At the HSE06 level, the (001) surface of C13H11CdCl2NO5 (P21) (ending in H over H and CN, from the bulk band edges) shows an electron affinity of 2.95 eV.
At the r2SCAN level, migration of the C interstitial in fcc Ag (Fm-3m) shows an E_mig for 3D diffusion of 0.87 eV.
According to r2SCAN with HSE06 band edges, Co on Mg's site in SrMgSbF (P4/nmm) (in the growth that favours it most) (remark: further charges may be stable) has a defect formation enthalpy with the Fermi energy at midgap of 0.69 eV.
At the r2SCAN+rVV10 with HSE06 band edges level, a F-on-Te substitution (F_Te) in CsNaTe (P4/nmm) (under the most favorable growth conditions for the defect) shows a defect formation energy ΔH_D,q (q = +1, E_F = E_V) of -1.03 eV, a defect formation energy ΔH_D,q (q = 0, E_F = E_V) of 1.07 eV and a defect formation energy ΔH_D,q (q = -1, E_F = E_V) of 4.15 eV.
At the r2SCAN level, the (010) face of Sr2ZnHfS5 (Cmc2_1) (terminated by a half layer of S, with Zn, S, Sr, Sr, S, S and Hf beneath, from the bulk band edges) shows an ionisation energy of 6.48 eV.
At the r2SCAN level, the (101) face of ScTi2Ga4 (I4/mmm) (terminated by 2 Ga, with Ti beneath) shows a local moment on the titanium atoms nearest the surface of 0.85 Bohr magnetons.
According to r2SCAN with HSE06 band edges, Ba on Zn's site in Ba3ZnNb2O9 (P-3m1) has a trap level E_t − E_v (2+/0) of 1.50 eV and a trap depth E_c − E_t (2+/0) of 2.86 eV.
At the r2SCAN level, the (01-11) surface of Ba2MgH6 (P-3m1) (ending in 2 H over H) shows a theoretical E_g,surf of 3.27 eV.
At the DD-RSH-CAM level, a Ga self-interstitial (Ga_i) in InGaO3 (R-3) (remark: further charges may be stable) shows a trap level E_t − E_v (3+/2+) of 4.34 eV, a trap depth E_c − E_t (3+/2+) of 0.15 eV, a trap level E_t − E_v (2+/+) of 4.42 eV, a trap depth E_c − E_t (2+/+) of 0.07 eV, a trap level E_t − E_v (+/0) of 4.47 eV and a trap depth E_c − E_t (+/0) of 0.02 eV.
According to r2SCAN, the (100) face of Au2MnAl (Fm-3m) (terminated by a half layer of MnAl, with 2 Au beneath) has a surface energy γ of 1.25 J/m².
At the r2SCAN level, the (110) surface of YAu (Cmcm) (ending in Y over Au) shows a surface energy γ of 1.26 J/m².
At the HSE06 level, the (101) face of BaGe2P2 (P4_2mc) (terminated by 2 Ge, with Ge and BaP2 beneath, from the bulk band edges) shows an electron affinity of 3.36 eV.